formula & system & functional & remark & ΔE_diss(0 K) [eV] \\
\hline
gas-phase dissociation NMe2Pr → CH3NCH2CH2CH3 + CH3 & parent molecule: N,N-dimethylpropylamine & B2GP-PLYP-D3(BJ)//ωB97X-D3(BJ) & not checked against measurements & 3.17 \\
the gas-phase dissociation AsH(OH) → AsH + OH & - & B2GP-PLYP-D3(BJ)//ωB97X-D3(BJ) & not checked against measurements & 3.25 \\
gas-phase dissociation S(OH)(OiPr) → S(OH) + OiPr & - & B2GP-PLYP-D3(BJ)//ωB97X-D3(BJ) & not checked against measurements & 2.77 \\
the gas-phase dissociation RhCp(chd) → Rh(chd) + Cp & chd: 1,3-cyclohexadiene & PBE0-D3(BJ)//ωB97X-D3(BJ) & not checked against measurements & 4.46 \\
unimolecular decomposition of MnF2(g) to MnF(g) and F(g) & - & CCSD(T)//ωB97X-D3(BJ) & not checked against measurements & 5.59 \\
unimolecular decomposition of TaF3Cl2(g) to TaF3Cl(g) and Cl(g) & - & CCSD(T)//ωB97X-D3(BJ) & not checked against measurements & 4.15 \\
gas-phase dissociation ZrCp(OH)3 → Zr(OH)3 + Cp & - & PBE0-D3(BJ)//ωB97X-D3(BJ) & not checked against measurements & 3.86 \\
the gas-phase dissociation TaI2 → TaI + I & - & PBE0-D3(BJ)//ωB97X-D3(BJ) & not checked against measurements; includes a large, rough spin-orbit shift; a ground state's spin is unsure & 3.93 \\
gas-phase dissociation TiF4(py) → TiF3(py) + F & py: pyridine & ωB97M-V//ωB97X-D3(BJ) & not checked against measurements & 5.21 \\
unimolecular decomposition of NbOF2(g) to NbF2(g) and O(g) & - & PBE0-D3(BJ)//ωB97X-D3(BJ) & not checked against measurements & 7.03 \\
gas-phase dissociation BH(OEt) → BH + OEt & - & PBE0-D3(BJ)//ωB97X-D3(BJ) & not checked against measurements; a structure keeps a stray imaginary mode & 5.25 \\
unimolecular decomposition of RuH2Cl(g) to RuHCl(g) and H(g) & - & CCSD(T)//ωB97X-D3(BJ) & not checked against measurements; a species has a lower, rearranged form; a ground state's spin is unsure & 2.49 \\
gas-phase dissociation ZrCl3(dmp) → ZrCl3 + dmp & dmp: 3-dimethylaminopropyl & PBE0-D3(BJ)//ωB97X-D3(BJ) & not checked against measurements & 3.64 \\
Sb–SiH3 bond cleavage in gas-phase Sb(SiH3) & - & PBE0-D3(BJ)//ωB97X-D3(BJ) & not checked against measurements & 2.23 \\
the gas-phase dissociation TaMeCl → TaCl + CH3 & - & r²SCAN-D4//ωB97X-D3(BJ) & not checked against measurements; includes a large, rough spin-orbit shift; a ground state's spin is unsure & 3.19 \\
gas-phase dissociation Al(EtCp)Me2 → AlMe2 + EtCp & - & r²SCAN-D4//ωB97X-D3(BJ) & not checked against measurements & 3.17 \\
the gas-phase dissociation SiF(SH) → SiF + SH & - & r²SCAN-D4//ωB97X-D3(BJ) & not checked against measurements & 3.73 \\
gas-phase dissociation TaF5(NMe3) → TaF5 + NMe3 & - & ωB97M-V//ωB97X-D3(BJ) & not checked against measurements & 1.48 \\
Hf–OH bond cleavage in gas-phase Hf(OH) & - & r²SCAN-D4//ωB97X-D3(BJ) & not checked against measurements; an atom's spin-orbit lowering may be too small & 5.62 \\
gas-phase dissociation Al(dmae) → Al + dmae & dmae: 2-dimethylaminoethoxo & ωB97M-V//ωB97X-D3(BJ) & not checked against measurements & 5.32 \\
gas-phase dissociation Zr(MeCp)2(OMe) → Zr(MeCp)(OMe) + MeCp & - & r²SCAN-D4//ωB97X-D3(BJ) & not checked against measurements & 4.16 \\
gas-phase dissociation BCl(NEtMe) → B(NEtMe) + Cl & - & r²SCAN-D4//ωB97X-D3(BJ) & not checked against measurements & 4.14 \\
gas-phase dissociation SiEtCl → SiCl + C2H5 & - & r²SCAN-D4//ωB97X-D3(BJ) & not checked against measurements & 2.68 \\
gas-phase dissociation CH2NHMe → NHMe + CH2 & parent molecule: methylaminomethyl radical & ωB97M-V//ωB97X-D3(BJ) & not checked against measurements & 4.27 \\
gas-phase dissociation SnCl3(OiPr) → SnCl3 + OiPr & - & r²SCAN-D4//ωB97X-D3(BJ) & not checked against measurements & 2.92 \\
removal of NCO from gaseous AsH2(NCO) to leave AsH2 & - & ωB97M-V//ωB97X-D3(BJ) & not checked against measurements & 3.14 \\
gas-phase dissociation AlMe2(SiH3) → AlMe2 + SiH3 & - & CCSD(T)//ωB97X-D3(BJ) & not checked against measurements & 3.04 \\
removal of CO from gaseous MnBr(CO) to leave MnBr & - & PBE0-D3(BJ)//ωB97X-D3(BJ) & not checked against measurements & 0.74 \\
the gas-phase dissociation c-C6H12 → C6H11 (SMILES [CH]1CCCCC1) + H & parent molecule: cyclohexane & r²SCAN-D4//ωB97X-D3(BJ) & not checked against measurements & 3.93 \\
unimolecular decomposition of VOF3(g) to VF3(g) and O(g) & - & B2GP-PLYP-D3(BJ)//ωB97X-D3(BJ) & not checked against measurements & 6.25 \\
gas-phase dissociation iPrCpH → C8H11 (SMILES C[C](C)C1=CC=CC1) + H & parent molecule: 1-isopropylcyclopentadiene & ωB97M-V//ωB97X-D3(BJ) & not checked against measurements & 3.25 \\
gas-phase dissociation SiMe3(CH2Ph) → SiMe3 + CH2Ph & - & r²SCAN-D4//ωB97X-D3(BJ) & not checked against measurements & 3.09 \\